Computed values

Mg2Co3Ga, (10-10) film, about 8 Å thick (on the ordered crystal's own axes), with Cu for the outermost Co / HSE06 / density of states within about 0.2 eV of the Fermi energy: 0.334 states/eV per atom / spin polarization near the Fermi level: 3.43 % / largest local magnetic moment (spin contribution): 1.979 Bohr magnetons
In3Ru, (100) thin film, about 7 Å thick / r2SCAN (remark: doubtful) / electron work function: 4.1 eV
Ca4BiTe2I in I4/mmm, Sn substituting for Bi, 1 in 4 / r2SCAN / length of lattice vector a: 6.416 Å / c-axis lattice parameter: 13.04 Å / avg. dopant–NN distance (6 neighbors): 3.171 Å / relative change in volume per atom: -0.098 %
AuLa3S6 in P-1, (110) surface plane, 14.2 Å film / HISS+SOC (remark: doubtful: the cells may differ in a second way, such as a distortion that only some of them made, so their differences needn't come from the stated change) / electron affinity χ: 4.4 eV
AuPd4W in Pmmm / MS-PBEl / density of states within about 0.2 eV of the Fermi energy: 0.555 states/eV per atom
As2CuPtSr in P4/nmm / TM / density of states within about 0.4 eV of the Fermi energy: 0.286 states/eV per atom
BaNb2O6 in Pbam, (100) surface, 6.1 Å film / HSE06 / average nearest-neighbor distance: 1.960 Å / slab thickness between the outermost nuclei: 5.251 Å / smallest interatomic separation: 1.781 Å
SrZnSn2 in P21/m, (010) surface, 9.0 Å film / PBEsol (remark: doubtful) / density of states within about 0.2 eV of the Fermi energy: 0.359 states/eV per atom
ScAgTe2 in R3m, neutral Ag vacancy, 28-atom cell, from the pure elements / r2SCAN / formation energy: 0.4 eV
NiAs-type titanium monoselenide, In dopant on a Ti site, 1 in 18 / r2SCAN / energy of substitution: 3.2 eV
Pd2PtGe2 in Cmc21 / PBEsol / frequency of the lowest Γ-point optical mode (negative values denote imaginary frequencies): 38.87 cm-1
Ge3Pt4SiY2 in P-4m2, neutral Ge self-interstitial, 30-atom cell, from the pure elements / r2SCAN / formation energy: 2.5 eV
Ag2CaS2 in P-3m1, (11-20) surface plane, 4.1 Å film / HSE06 / calculated electronic band gap: 2.2 eV
GeIrMg in P-62m, Ga dopant on a Ge site (next to 3 Ir and 6 Mg), 1 in 9 / HSE06 / density of states within about 0.4 eV of the Fermi energy: 0.236 states/eV per atom
Al2Pt3 in P63/mmc, (0001) surface plane, 19.4 Å film / PBEsol / density of states within about 0.2 eV of the Fermi energy: 0.284 states/eV per atom
Bi2CaF8 in I4/mmm, (100) surface plane, 8.4 Å film / HSE06 / electron affinity χ: 3.4 eV
AlCo2Si2 in P-3m1, Ni dopant on a Co site, 1 in 18 / r²SCAN+rVV10 (remark: doubtful: it includes the strain energy of another functional's geometry) / energy of substitution: -0.3 eV
Fe2InTi in P4/mmm / PBEsol+DMFT / maximum dynamically screened moment of a d shell in the paramagnetic state: 0.546 Bohr magnetons / largest unscreened (instantaneous) d-shell local moment: 1.796 Bohr magnetons / ratio of the quasiparticle effective mass to the band mass: 1.684
Cd4SeTe4Zn in Cm, (010) surface plane, 8.9 Å film / LDA / electron affinity χ: 4.2 eV
Hf2RuGe2 in P4/mbm, neutral Hf vacancy, 30-atom cell, from the pure elements / mBEEF (remark: doubtful: it includes the strain energy of another functional's geometry) / formation energy: 3.0 eV
ringwoodite (magnesium orthosilicate), Mn dopant on a Si site, 1 in 8 / PBEsol (remark: doubtful) / calculated largest energy gap near the Fermi level: 1.156 eV; vs experiment: undoped Mg2SiO4 (forsterite, olivine, Pnma): band gap = 8.8 eV (approximate)
S2Se2SnV in P-3m1 / r²SCAN+D3(BJ) / length of lattice vector a: 3.552 Å / c-axis lattice parameter: 12.00 Å
Co5Mn6Ni in Immm, (001) surface plane, 12.0 Å film / MEAM (force field) / surface energy per unit area: 1.4 J/m²
Ta3Se4 in P63/m, (0001) surface, 8.5 Å film / r2SCAN / surface energy per unit area: 1.1 J/m²